{"formula": "orthorhombic VW3", "sg": "#71", "xc": "MACE-MPA-0 (machine-learned potential)", "bulk modulus [GPa]": 333}
{"formula": "In5NP2As2", "sg": "R3m", "xc": "MACE-MPA-0 (machine-learned potential)", "shear modulus (Hill average) [GPa]": 24.30, "Young's modulus (Hill average) [GPa]": 64.89, "elastic constant C11 [GPa]": 102.1, "elastic constant C12 [GPa]": 50.09, "elastic constant C13 [GPa]": 41.61, "elastic constant C33 [GPa]": 120.5}
{"formula": "triclinic AgCl12NbTa", "sg": "#1", "xc": "rVV10", "bulk modulus [GPa]": 19}
{"formula": "rhombohedral F6HgNi", "sg": "#148", "xc": "LDA+U", "remark": "doubtful", "hole mass (harmonic mean over directions) [m_e]": 2.881}